| crystal | case | functional | remark | principal HFCC A(⁷³Ge), smallest in magnitude [MHz] | ⁷³Ge A-tensor principal component (second largest in magnitude) [MHz] | principal component of A(⁷³Ge) with the largest absolute value [MHz] |
|---|---|---|---|---|---|---|
| Ge | (V_Ge–V_Ge) defect complex, at the measured lattice, charge -2, spin 1, about C2h symmetry, nucleus: Ge with 4 Ge at 2.45 to 2.49 Å, 4.41 Å from the atom with the most spin, mean of 2 alike | hybrid DFT (HSE06) | the ground state is unsure; probably depends on the cell's size; the isotropic part lacks core polarization | -5.17 | -5.37 | -5.90 |